HISS gives interstitial H near the interface of Al2SiO5 on GaN(0001) (1.8 Å into the amorphous Al2SiO5 from interface 1, the Ga face, (0001), of GaN against Al2SiO5, bonded to 1 O at charge +1, bonded to 1 Si at charge -1) (remark: one site in one model; includes a wider rearrangement of the stack; not converged with the cell's size; its depth differs with its charge; the same calculation in HSE06 missed its lab check) a trap energy E_T − E_V for the +1/-1 transition, with respect to the GaN valence band of 3.26 eV.
TASK predicts that an O vacancy near the interface of Al2O3 on GaN(0001) (4.8 Å into the amorphous Al2O3 from interface 1, the Ga face, (0001), of GaN against Al2O3) (remark: one site in one model; one charge is only metastable; includes a wider rearrangement of the stack; the defect moves or rebonds away from this site; a lower structure may be missing; the same calculation in HSE06 missed its lab check) has a trap energy E_T − E_V for the +2/+1 transition, with respect to the GaN valence band of 3.74 eV.
r²SCAN predicts that a near-interface Ga vacancy, SiO2 on the polar faces of GaN (5.9 Å inside GaN from its Ga-polar (0001) interface with SiO2 (interface 1), bonded to 4 N) (remark: one site in one model; not converged with the cell's size; an unsure charge correction; the same calculation in HSE06 missed its lab check) has a trap energy E_T − E_V for the -1/-2 transition, with respect to the GaN valence band of 1.18 eV and a trap energy E_T − E_V for the -2/-3 transition, with respect to the GaN valence band of 1.62 eV.
r²SCAN predicts that the S-for-N substitution at a threefold N bonded to three Ga, close to the interface between Si3N4 and the polar faces of GaN (N-face GaN(000-1)/Si3N4, interface no. 2, 1.0 Å on the GaN side) (remark: one site in one model; a metastable level in HSE06; the carrier is trapped on other atoms nearby; the same calculation in HSE06 missed its lab check) has a trap energy E_T − E_V for the +1/0 transition, with respect to the GaN valence band of 0.40 eV.
TASK predicts that a Ga vacancy near the interface of pseudomorphic Al0.25Ga0.75N on GaN(0001) (1.6 Å into the Al0.25Ga0.75N from interface 1, the Ga face, (0001), of GaN against Al0.25Ga0.75N, at a site bonded to 4 N) (remark: one site in one model; the defect moves or rebonds away from this site; the same calculation in HSE06 missed its lab check) has a trap energy E_T − E_V for the +3/0 transition, with respect to the GaN valence band of 0.12 eV.